Simulation summary

Formula	System	Theory	Remark	Maximum potential energy along the trajectory relative to the perfect crystal [eV]
ordered In0.5Ga0.5As	Ga knock-on, CuAu-ordered zinc blende structure, bonded to 4 As, 144-atom cell at 0 K, kicked along [0.32 -1 -0.62], 23° from pointing at a bonded neighbour, on a line that passes 1.0 Å from the As atom 2.3 Å ahead, one trajectory after a recoil of 24.8 eV	RPBE on r²SCAN geometries	not checked against measurements	18.46
Si2N2O	recoiling N atom, sinoite structure, axes c < b < a, bonded to 3 Si, 200-atom cell at 0 K, kicked about 3° off [001], 63° from pointing at a bonded neighbour, on a line that passes 0.2 Å from the N atom 4.8 Å ahead, one trajectory after a recoil of 61.6 eV	RPBE on r²SCAN geometries	not checked against measurements	43.53